Simulation summary

Formula	Space group	Case	Method	Remark	Result
monoclinic Sn3S2I2	C2/m, #12	-	SCAN+rVV10	doubtful: it includes the strain energy of another functional's geometry	formation energy per atom -0.55 eV per atom
tetragonal Ni3Zr8Ge	P422, #89	-	DFT-r2SCAN	-	cell volume per atom 18.8 Å³ per atom
orthorhombic PbCd2Se2S2	Fmm2, #42	-	DFT-PBEsol	-	bulk elastic modulus 24 GPa
tetragonal Ti2ZrYP2	I4mm, #107	-	DFT-PBEsol	-	bulk elastic modulus 132 GPa
orthorhombic AgK3Rb2O2Te	Pmm2, #25	+1% biaxial strain parallel to (100)	DFT-r2SCAN	-	static dielectric constant κ 7.2
half-Heusler ZrIrAs	F-43m	-	DFT-r2SCAN	-	formation energy per atom -1.09 eV per atom
tetragonal Al2GaScN4	P-42m, #111	-	DD-r2SCANH	-	theoretical minimum direct band gap 5.186 eV
MgGaAl	I4mm	-	DFT-r2SCAN	-	ab-plane ρ × λ 6.401 10⁻¹⁶ Ω m²; out-of-plane (c-axis) ρλ product 8.946 10⁻¹⁶ Ω m²